Y6Ge3Se2Te (space group C2/m, #12), neutral vacant selenium site (Va_Se), 36-atom simulation cell
functional: r²SCAN
average nearest-neighbor outward relaxation at the defect site: 0.063 Å
greatest distance moved by any host atom: 0.081 Å

KBaSb (space group P31m, #157), neutral vacant potassium site (Va_K), 27-atom simulation cell
functional: LDA
remark: doubtful: the moment doesn't fit the electron count, so bands are partly filled on this k-mesh
net spin magnetisation per cell: 0.686 μB
maximum local spin moment: 0.068 μB